First-principles data

1. HgZnSe$_2$ (Pmn2$_1$), Vac$_{Se}^{×}$ defect (next to 1 Hg and 3 Zn), 32-atom supercell: optB88-vdW theoretical widest gap in the density of states around E$_F$ 0.432 eV, theoretical ε(lowest unoccupied) − ε(highest occupied) 0.432 eV
2. FrLiWO4 (I-4), neutral Li-on-W antisite, 28-atom cell: DD-r2SCANH (remark: doubtful: the cell's symmetry or starting geometry may have kept it from a lower structure) theoretical widest gap in the density of states around E$_F$ 2.520 eV, theoretical ε(lowest unoccupied) − ε(highest occupied) 2.148 eV, net spin magnetization integrated over the cell 5 μB, maximum local spin moment 1.033 μB
3. chalcopyrite ZnGeAs$_2$: HSE12s theoretical widest gap in the density of states around E$_F$ 1.123 eV, theoretical ε(lowest unoccupied) − ε(highest occupied) 1.123 eV [lab value: band gap 1.16 eV (thermal gap, extrapolated to 0 K, conductivity)]
4. CdGeN$_2$ (I$\bar{4}$2d), Ag$_{Cd}$ defect, with 6.25% silver: HSE06 (remark: doubtful) theoretical widest gap in the density of states around E$_F$ 1.200 eV
5. Mg3CdO4 (Pmn21), Ga substituting for Mg (site 1 of 2), 1 in 12: HSE06 theoretical widest gap in the density of states around E$_F$ 3.244 eV, theoretical ε(lowest unoccupied) − ε(highest occupied) 0.000 eV
6. AgZn$_2$AlS$_4$ (I$\bar{4}$2m), Ga$_{Zn}$ defect, 1-in-8 replacement: HSE06 theoretical widest gap in the density of states around E$_F$ 2.297 eV, theoretical ε(lowest unoccupied) − ε(highest occupied) 0.000 eV
7. BeSiP$_2$ (I$\bar{4}$2d), Mg$_{Be}$ defect, 1-in-16 replacement: PBEsol theoretical widest gap in the density of states around E$_F$ 1.012 eV, theoretical ε(lowest unoccupied) − ε(highest occupied) 1.012 eV
8. In4GaAl3N8 (Pm), neutral In vacancy (site 4 of 4), 32-atom cell: HSE06 theoretical widest gap in the density of states around E$_F$ 0.390 eV, theoretical ε(lowest unoccupied) − ε(highest occupied) 0.390 eV, net spin magnetization integrated over the cell 3 μB, maximum local spin moment 0.630 μB